Calculated properties

Formula  Symmetry  Theory  Remark  Result  observed
triclinic Dy2CuGe4O12  #2  DFT-HSE06  4f moments left out  magnitude of the largest Cu magnetic moment within atomic spheres 0.77 Bohr magnetons  -
orthorhombic K2ReF8  #62  DFT-r2SCAN  -  elastic stiffness constant C11 34.8 GPa; elastic stiffness constant C12 17.3 GPa; elastic stiffness constant C13 23.3 GPa; elastic stiffness constant C22 52.5 GPa; elastic stiffness constant C23 17.3 GPa; elastic stiffness constant C33 44.2 GPa  -
orthorhombic LiTiF5  #71  DFT-r2SCAN  -  E(VB) − E(VB−1) 0.37 eV  -
trigonal SrTiIrO6  #149  DFT-r2SCAN  -  rate of change of the band gap with pressure -1.0 meV/GPa; calculated derivative of the band gap with respect to ln V 0.10 eV; calculated derivative of the smallest direct gap with respect to ln V 0.06 eV; logarithmic derivative of the magnetic moment with respect to volume 0.06; incompressibility K 96.2 GPa  -
tetragonal Ba2Mg3AlSn4  #115  DFT-r2SCAN  metallic, and in good metals electrons carry most of the heat  Pugh ratio (K/G) 1.89; longitudinal acoustic velocity 3.82 km s⁻¹; transverse sound velocity 2.13 km s⁻¹; average sound velocity 2.37 km s⁻¹; θ_Debye 230 K; glass limit of κ_lat 0.48 W/(m·K)  -
monoclinic C18H10F8N2O2  #15  r2SCAN+rVV10  -  E_above_hull 332 meV per atom; energy of cohesion 5.12 eV/atom; ρ 1.78 g/cm3  -
orthorhombic HfZrAuZn  #38  DFT-r2SCAN  -  ε″ (interband, 3 eV) 10; ε″ (interband, 5 eV) 6.8  -
monoclinic Tm5Ru2O12  #12  DFT-r2SCAN  -  shortest Ru–O bond length 1.92 Å; shortest Tm–O bond length 2.18 Å  -
orthorhombic As2Se3  #62  r2SCAN+rVV10  -  Pugh ratio (K/G) 2.44; longitudinal acoustic velocity 2.72 km s⁻¹; transverse sound velocity 1.40 km s⁻¹; average sound velocity 1.57 km s⁻¹; θ_Debye 160 K; glass limit of κ_lat 0.36 W/(m·K)  As2Se3 (amorphous): longitudinal speed of sound 2.23 km/s (290 K), transverse speed of sound 1.29 km/s (290 K), Debye temperature 350 K (calorimetric, glass, from Cp-T curves up to Tg, ±50 K, heat capacity curves)
monoclinic C9H9BrO  #14  r2SCAN+rVV10  -  E_above_hull 163 meV per atom; energy of cohesion 4.88 eV/atom; ρ 1.79 g/cm3  -
tetragonal Sc5Ru4Au  #123  DFT-r2SCAN  -  3d orbital population per Sc atom (occupied states) 1.8; barycentre of the filled part of the Sc 3d band referenced to the Fermi energy -1.89 eV; 4d orbital population per Ru atom (occupied states) 7.6; barycentre of the filled part of the Ru 4d band referenced to the Fermi energy -1.76 eV; 5d orbital population per Au atom (occupied states) 9.6; barycentre of the filled part of the Au 5d band referenced to the Fermi energy -5.30 eV  -
Ba2ScO3F  I4mm  r2SCAN shifted to the HSE06 gap  -  optical absorption edge at 1 μm⁻¹ (direct transitions only) 5.79 eV; calculated E_onset − E_g 0.75 eV; optical absorption edge at 10 μm⁻¹ (direct transitions only) 6.11 eV; 589 nm absorption coefficient due to k-conserving transitions 0.00 per μm; maximum theoretical PV efficiency for a 0.5-micrometer-thick absorber (direct absorption only) 0.0 %  -
monoclinic Bi2NiTiO6  #14  r2SCAN+U  -  Ni-site μ_spin magnitude (incl. SOC) 1.70 Bohr magnetons  -
monoclinic CaInSn  #14  DFT-r2SCAN  -  real part of the dielectric function at 633 nm 8.8; Im(ε) at 633 nm 33  -
rhombohedral Zr3Co8Pt  #160  DFT-r2SCAN  -  N_4d(E_F) of Zr in states/(eV·Zr atom) 0.66; N_3d(E_F) of Co in states/(eV·Co atom) 0.77; N_5d(E_F) of Pt in states/(eV·Pt atom) 0.29  -
tetragonal SrAu2Sn2  #139  DFT-r2SCAN  -  volume per atom 25 A^3/atom  -
W5Sb4  I4/m  DFT-r2SCAN  -  interband ε_2 averaged over 800–2500 nm 33  -
cubic SrCaSn4  #216  DFT-r2SCAN  -  electronic density of states at the Fermi level N(E_F) 0.26 per eV per atom  -
hexagonal TiRhZn6  #187  DFT-r2SCAN  -  worst-axis ρ_0λ 31.7 ×10⁻¹⁶ Ω m²  -
Cs2ReBrCl5  I4mm  r2SCAN+rVV10  -  electron effective mass in the ab plane 2.3 m0  -
triclinic LaCuFeO4(O2)  #1  DFT-HSE06  -  calculated minimum direct band gap 2.35 eV  -
double perovskite Sr2NdBiO6  -  DFT-r2SCAN  -  E(VB) − E(VB−1) 0.00 eV  -
tetragonal Ti2CoRh  #123  DFT-r2SCAN  -  logarithmic derivative of the magnetic moment with respect to volume 1.60; incompressibility K 184 GPa  -
tetragonal Cs5In(P2Se6)2  #84  r2SCAN+rVV10 shifted to the HSE06 gap  -  refractive index for 589 nm light polarised normal to the c axis 2.39; refractive index along the c axis at 589 nm 2.44  -